Computed values

Calculations on an In atom (bonded to 6 O at 2.13 to 2.39 Å) in amorphous 1:1:2 indium-gallium-zinc oxide (quenched structure 8, no defects) with HSE06 on r2SCAN geometries (remark: such values missed their lab check, which had only other elements; a learned potential made the glass) yield a quadrupole coupling C_Q of ¹¹⁵In of 135 MHz.
With r²SCAN, we obtain for an In atom (neighbours O at 2.11, 2.12, 2.17, 2.24 and 2.39 Å; H at 1.81 Å; nearest metal In at 3.29 Å; 1.81 Å from the defect) at interstitial H (charge -1; as H on metal; nearest metals In at 1.8 Å, In at 2.1 Å, In at 2.8 Å, In at 3.1 Å and In at 3.2 Å) in amorphous ternary oxide containing indium and zinc in a mole ratio of 5 to 1 (remark: such values missed their lab check, which had only other elements; a learned potential made the glass; usually not the lowest form at this charge) a quadrupole coupling C_Q of ¹¹⁵In of 159 MHz and a field-gradient asymmetry η of 0.24.
Calculations on an In atom (bonded to 5 O; 3.32 Å from the defect) at interstitial H (charge -1; as H on metal; nearest metals Ga at 1.6 Å, In at 2.9 Å, In at 3.1 Å, Zn at 3.2 Å and In at 3.3 Å) in amorphous 10:1:1 indium-gallium-zinc oxide with HSE06 on r2SCAN geometries (remark: such values missed their lab check, which had only other elements; a learned potential made the glass; the structure isn't a minimum in HSE06; usually not the lowest form at this charge) yield a quadrupole coupling C_Q of ¹¹⁵In of 321 MHz.
Calculations on an In atom (bonded to 6 O; 2.67 Å from the defect) at an O vacancy holding one H (charge +1; as H on metal; the missing O was bonded to 2 In and 1 Ga; nearest metals Ga at 1.9 Å, In at 2.1 Å, In at 2.7 Å, In at 3.3 Å and In at 3.5 Å) in amorphous ternary oxide containing indium and gallium in a mole ratio of 2 to 1 with r²SCAN (remark: such values missed their lab check, which had only other elements; a learned potential made the glass) yield a quadrupole coupling C_Q of ¹¹⁵In of -305 MHz and a field-gradient asymmetry η of 0.54.
Calculations on an In atom (bonded to 5 O; 3.84 Å from the defect) at an O vacancy holding one H (charge +1; as H on metal; the missing O was bonded to 4 Zn; nearest metals Zn at 1.9 Å, Zn at 1.9 Å, Zn at 1.9 Å, Zn at 2.2 Å and Ga at 3.4 Å) in amorphous 5:1:6 indium-gallium-zinc oxide with r²SCAN (remark: such values missed their lab check, which had only other elements; a learned potential made the glass) yield a quadrupole coupling C_Q of ¹¹⁵In of -214 MHz and a field-gradient asymmetry η of 0.76.
With HSE06 on r2SCAN geometries, we obtain for an In atom (bonded to 5 O at 2.08 to 2.26 Å) in amorphous ternary oxide containing indium and gallium in a mole ratio of 1 to 5 (quenched structure 3, no defects) (remark: such values missed their lab check, which had only other elements; a learned potential made the glass) a quadrupole coupling C_Q of ¹¹⁵In of -251 MHz.
Calculations on an In atom (neighbours O at 2.04, 2.09, 2.15 and 2.38 Å; H at 1.80 Å; nearest metal In at 3.29 Å; 1.68 Å from the defect) at an O vacancy holding one H (charge +1; as H on metal; the missing O was bonded to 3 In; nearest metals In at 1.7 Å, In at 2.0 Å, In at 3.3 Å, Zn at 3.5 Å and In at 3.6 Å) in amorphous ternary oxide containing indium and zinc in a mole ratio of 2 to 1 with HSE06 on r2SCAN geometries (remark: such values missed their lab check, which had only other elements; a learned potential made the glass; includes a lasting rearrangement of the glass) yield a quadrupole coupling C_Q of ¹¹⁵In of -187 MHz and a field-gradient asymmetry η of 0.20.
With HSE06 on r2SCAN geometries, we obtain for an In atom (bonded to 6 O at 2.05 to 2.49 Å) in amorphous In-Ga oxide (In:Ga = 3:1) (defect-free, quenched sample 7) (remark: such values missed their lab check, which had only other elements; a learned potential made the glass) a quadrupole coupling C_Q of ¹¹⁵In of -217 MHz.